Computed values

Formula	Symmetry	Theory	Electron mass (in the ab plane) [m_e]	Electron mass (along c) [m_e]
MgGaTiO4	P4122	r2SCAN+U	5.9	3.5